Calculated properties

## GdOH in R3̄m, rhombohedral
GAM results
bulk modulus B_0: 93 GPa

## C₄H₄N₆S₂ in C2/c, monoclinic, at 8 gigapascals
DSH results
calculated energy band gap: 5.8 eV

## Cd₅Pb₂S₆Se in R3m, rhombohedral
AK13 results
electron effective mass m*: 1.53 mₑ

## WFeRu₆ in P4/mmm, tetragonal, +1.12% [001]/[110] shear strain
PBEsol+DMFT results
remark: not the ground state
calculated energy band gap: 0.0 eV